Simulation summary

formula	space group	theory	r2SCAN+U Reuss bulk modulus B_R at 300 K [GPa]
Mo2O3 (molybdenum(III) oxide)	R-3c	r2SCAN+U, Reuss's bound at 300 K	191.3